According to hybrid DFT (HSE06), the MgNb2S4(1 0 0) surface (No. 58) (film 11.5 angstroms in thickness) (remark: doubtful: the run may have ended in a false, metastable or unconverged electronic or spin state) has an ionization potential (IP) of 4.8 eV. According to optB88-vdW, Cl substituting for S (site 7 of 10) in Ta3NbMoS10 (Cm) (1 in 30) (remark: doubtful: it includes the strain energy of another functional's geometry) has a substitution energy E_sub of -0.6 eV. At the PET-OMat-S+D3(BJ) (machine-learned potential) level, Nb substituting for Bi (site 1 of 3) in nevskite (BiSe) (P-3m1) (1 in 18) shows a substitution energy E_sub of 0.4 eV. At the rMS-RPBEl level, the Cd_Au defect in Au2InLu2 (No. 127) (1 of 12 replaced) (remark: doubtful: it includes the strain energy of another functional's geometry) shows a substitution energy E_sub of 1.2 eV.